Calculated properties

Q: What does r2SCAN give for Si2CGe (P-4m2, no. 115) (at 10 GPa)?
A: The density of states within about 0.2 eV of the Fermi energy is 0.158 states/eV per atom, the mean carrier speed at the Fermi energy is 4.940 10⁵ m/s, the direction-averaged Drude plasma frequency is 2.773 eV, the in-plane Drude plasma frequency is 2.965 eV, the unscreened plasma frequency along c is 2.343 eV and the orientation-averaged ρλ product is 36.69 10⁻¹⁶ Ω m².

Q: What does PBEsol give for Ta2MoNi (P4/mmm, no. 123)?
A: The density of states within about 0.2 eV of the Fermi energy is 0.907 states/eV per atom, the mean carrier speed at the Fermi energy is 3.353 10⁵ m/s, the Hill-averaged shear modulus G_H is 73.66 GPa, the VRH Young's modulus is 199.8 GPa, the stiffness matrix element C11 is 370.1 GPa and the stiffness matrix element C12 is 185.5 GPa.

Q: What does PBEsol give for HfIr2In (I4/mmm, no. 139)?
A: The density of states within about 0.2 eV of the Fermi energy is 0.229 states/eV per atom, the mean carrier speed at the Fermi energy is 8.764 10⁵ m/s, the Hill-averaged shear modulus G_H is 104.2 GPa, the VRH Young's modulus is 270.5 GPa, the stiffness matrix element C11 is 320.2 GPa and the stiffness matrix element C12 is 160.4 GPa.

Q: What does HSEsol give for In4NAs3 (P3m1, no. 156) (on the lattice of In4NP3)?
A: The density of states within about 0.2 eV of the Fermi energy is 0.045 states/eV per atom.

Q: What does rVV10 give for HfZrS3Te (P3m1, no. 156)?
A: The density of states within about 0.2 eV of the Fermi energy is 0.275 states/eV per atom, the Hill-averaged shear modulus G_H is 18.84 GPa, the VRH Young's modulus is 47.90 GPa, the stiffness matrix element C11 is 104.4 GPa, the stiffness matrix element C12 is 24.06 GPa and the stiffness matrix element C13 is 12.60 GPa.

Q: What does AM05 give for MgScPtRh (F-43m, no. 216) (remark: doubtful: the average over energy may be far from the value at the Fermi level itself, and can even change the other way)?
A: The density of states within about 0.2 eV of the Fermi energy is 0.489 states/eV per atom.

Q: What does HISS give for Ba2Hg3Ga (Pmm2, no. 25) (remark: doubtful)?
A: The density of states within about 0.2 eV of the Fermi energy is 0.450 states/eV per atom.

Task: estimate the WC result for Pd2CuIn (P4/mmm, no. 123).
Answer: density of states within about 0.2 eV of the Fermi energy 0.231 states/eV per atom and mean carrier speed at the Fermi energy 6.245 10⁵ m/s

Task: estimate the PBEsol result for Cu2IrZn (P4/mmm).
Answer: density of states within about 0.2 eV of the Fermi energy 0.479 states/eV per atom, mean carrier speed at the Fermi energy 5.173 10⁵ m/s, Hill-averaged shear modulus G_H 75.16 GPa, VRH Young's modulus 200.8 GPa, stiffness matrix element C11 254.2 GPa and stiffness matrix element C12 190.9 GPa

Task: estimate the GW (G₀W₀@PBEsol) result for α-calcium.
Answer: density of states within about 0.2 eV of the Fermi energy 1.095 states/eV per atom and mean carrier speed at the Fermi energy 5.339 10⁵ m/s

Q: What does AM05 give for La2PtTe (R-3m)?
A: The density of states within about 0.2 eV of the Fermi energy is 0.583 states/eV per atom and the mean carrier speed at the Fermi energy is 2.842 10⁵ m/s.

Q: What does PBEsol give for V2CGe (R3m, no. 160)?
A: The density of states within about 0.2 eV of the Fermi energy is 0.660 states/eV per atom, the mean carrier speed at the Fermi energy is 3.167 10⁵ m/s, the Hill-averaged shear modulus G_H is 116.6 GPa, the VRH Young's modulus is 293.6 GPa, the direction-averaged Drude plasma frequency is 4.302 eV and the in-plane Drude plasma frequency is 4.667 eV.

Q: What does LDA give for TaZrC2 (Pmmn)?
A: The density of states within about 0.2 eV of the Fermi energy is 0.276 states/eV per atom.

Q: What does HSE06 give for MoNi3 (P63/mmc)?
A: The density of states within about 0.2 eV of the Fermi energy is 0.651 states/eV per atom, the Hill-averaged shear modulus G_H is 96.30 GPa, the VRH Young's modulus is 256.0 GPa, the stiffness matrix element C11 is 398.8 GPa, the stiffness matrix element C12 is 221.2 GPa and the stiffness matrix element C13 is 139.7 GPa.

Q: What does LDA give for WAgNi4 (F-43m, no. 216)?
A: The density of states within about 0.2 eV of the Fermi energy is 0.948 states/eV per atom.

Q: What does GFN1-xTB (tight binding) give for ZrW2SSe5 (Cm, no. 8)?
A: The density of states within about 0.2 eV of the Fermi energy is 0.333 states/eV per atom, the Hill-averaged shear modulus G_H is 21.83 GPa, the VRH Young's modulus is 57.02 GPa and the VRH Poisson's ratio is 0.306.

Task: estimate the r2SCAN result for MgLaScCd (F-43m, no. 216) (+2% uniaxial strain along [100], other dimensions held).
Answer: density of states within about 0.2 eV of the Fermi energy 1.127 states/eV per atom, mean carrier speed at the Fermi energy 2.601 10⁵ m/s, strain energy 2.962 meV per atom and σ (uniaxial, tension positive) 1.749 GPa

Q: What does rVV10 give for Sn2S3 (P-3m1)?
A: The density of states within about 0.2 eV of the Fermi energy is 0.406 states/eV per atom.

Q: What does rVV10 give for ScLaCuGa (F-43m, no. 216)?
A: The density of states within about 0.2 eV of the Fermi energy is 1.026 states/eV per atom and the mean carrier speed at the Fermi energy is 2.003 10⁵ m/s.

Q: What does PBEsol give for SrZrCo2 (P4/mmm, no. 123) (on the lattice of CaZrCo2)?
A: The density of states within about 0.2 eV of the Fermi energy is 0.689 states/eV per atom, the mean carrier speed at the Fermi energy is 2.348 10⁵ m/s, the spin polarisation near the Fermi level is -0.03 % and the largest atomic spin magnetic moment is 0.252 Bohr magnetons.

Task: estimate the rSCAN result for RuIr3 (Pmmm).
Answer: density of states within about 0.2 eV of the Fermi energy 0.925 states/eV per atom

Q: What does OFR2 give for Ti2NP (P63/mmc)?
A: The density of states within about 0.2 eV of the Fermi energy is 0.262 states/eV per atom.

Task: estimate the LDA result for Ti2TaCu3 (P2/m, no. 10).
Answer: density of states within about 0.2 eV of the Fermi energy 1.039 states/eV per atom

Q: What does LDA give for MgHf2Ti (P4/mmm, no. 123)?
A: The density of states within about 0.2 eV of the Fermi energy is 0.895 states/eV per atom and the mean carrier speed at the Fermi energy is 2.948 10⁵ m/s.